DFT results

NbW2Ta2 in C2/m, No. 12 by PET-MAD-S 1.6 (machine-learned potential) => minimum optical phonon frequency ω_min at the Γ point (imaginary modes negative) 95.53 cm-1
CrCo2In in Fm-3m by SevenNet-l3i5 (machine-learned potential) => minimum optical phonon frequency ω_min at the Γ point (imaginary modes negative) -64.82 cm-1
AgMnO2 in C2/m, +2% biaxial strain in the (100) plane by PET-OMat-S (machine-learned potential) (remark: not the ground state) => minimum optical phonon frequency ω_min at the Γ point (imaginary modes negative) 90.47 cm-1
Al3In2AsSb4 in R3m, No. 160 by HSE => minimum optical phonon frequency ω_min at the Γ point (imaginary modes negative) 30.82 cm-1
Ba2GaAl in R3m by PET-OMAD-S (machine-learned potential) => minimum optical phonon frequency ω_min at the Γ point (imaginary modes negative) 50.16 cm-1
VSi2 in Cmcm by HSEsol => minimum optical phonon frequency ω_min at the Γ point (imaginary modes negative) 157.1 cm-1
BaZn2GeGa in I4mm, No. 107 by GGA-PBEsol => minimum optical phonon frequency ω_min at the Γ point (imaginary modes negative) 61.61 cm-1, ab-plane electron-phonon resistivity at room temperature 22.58 uOhm cm, c-axis electron-phonon resistivity at room temperature 29.68 uOhm cm, EPC constant λ 0.462, mean free path le of conduction electrons at room temperature 7.611 nm
Al4CuIr5 in P4/mmm, No. 123 by GGA-PBEsol => minimum optical phonon frequency ω_min at the Γ point (imaginary modes negative) 63.79 cm-1, ab-plane electron-phonon resistivity at room temperature 5.807 uOhm cm, c-axis electron-phonon resistivity at room temperature 14.69 uOhm cm, EPC constant λ 0.210, mean free path le of conduction electrons at room temperature 35.09 nm
InZn2MgCa in I-4m2, No. 119, lattice fixed to that of CaMgZn2Al by HSE03 => minimum optical phonon frequency ω_min at the Γ point (imaginary modes negative) 97.63 cm-1
Ga3InAsP3 in R3m, No. 160 by PET-OMAD-S (machine-learned potential) => minimum optical phonon frequency ω_min at the Γ point (imaginary modes negative) 45.23 cm-1
CsLiZnTe2 in I-4m2 by GGA-PBEsol => minimum optical phonon frequency ω_min at the Γ point (imaginary modes negative) 54.52 cm-1, mean high-frequency relative permittivity 6.302, κl,avg (300 K) 1.327 W/mK, lattice thermal conductivity perpendicular to the c axis at room temperature 1.579 W/mK, phonon thermal conductivity along the c-axis at room temperature 0.823 W/mK, orientation-averaged phonon thermal conductivity at room temperature for isotopically pure material 1.351 W/mK
La3As2Bi in P-3m1, No. 164 by GGA-PBEsol => minimum optical phonon frequency ω_min at the Γ point (imaginary modes negative) 70.49 cm-1